Calculated properties

Calculations on GaSnF$_{5}$ (No. 71) with DFT-r2SCAN yield a formation energy from the elements of -2.6 eV/atom.
With DFT-r2SCAN, we obtain for ScIn$_{2}$ (No. 62) a minimum Sc–In interatomic distance of 3.02 Å and a distance between nearest indium atoms of 3.07 Å.
Calculations on LaNi$_{5}$Zn$_{7}$ (No. 44) with DFT-r2SCAN yield a ρ × λ (worst axis) of 33.9 ×10⁻¹⁶ Ω m².
With DFT-r2SCAN, we obtain for Mg$_{6}$Rh$_{5}$Sn (No. 71) an electronic density of states at the Fermi level N(E$_{F}$) of 0.25 per eV per atom.
Calculations on Y$_{3}$AuSn$_{3}$ (No. 12) with DFT-r2SCAN yield a minimum Au–Sn interatomic distance of 2.74 Å, a distance between nearest tin atoms of 2.99 Å and a minimum Y–Sn interatomic distance of 3.07 Å.
With r2SCAN+rVV10, we obtain for Ta$_{3}$TeI$_{4}$Cl$_{3}$ (No. 156) an EFG tensor eigenvalue V$_{zz}$ for Ta of -15.3 ×10²¹ V/m², an EFG asymmetry (Ta) of 0.16, an unsigned quadrupole coupling constant (QCC) of Ta of 1173 MHz, a highest NQR transition frequency for Ta of 251 MHz, an EFG tensor eigenvalue V$_{zz}$ for Te of 0.074 ×10²¹ V/m² and an EFG asymmetry (Te) of 0.00.
With r2SCAN+rVV10, we obtain for BaSn$_{2}$As$_{2}$ (No. 166) a N_5d(E$_{F}$) of Ba in states/(eV·Ba atom) of 0.003, a N_5s(E$_{F}$) of Sn in states/(eV·Sn atom) of 0.004, a N_5p(E$_{F}$) of Sn in states/(eV·Sn atom) of 0.006, a N_4s(E$_{F}$) of As in states/(eV·As atom) of 0.002 and a N_4p(E$_{F}$) of As in states/(eV·As atom) of 0.008.
Calculations on ScRh$_{4}$CuAl$_{2}$ (No. 123) with DFT-r2SCAN yield a formation energy from the elements of -0.9 eV/atom.